| compound | space group | functional | remark | mixing enthalpy (reference states: Si and Sn, both in space group P63/mmc) [meV per atom] |
|---|---|---|---|---|
| SnSi | P6_3mc, #186 | DFT (PBEsol) | doubtful: it includes the strain energy of another functional's geometry | 138.7 |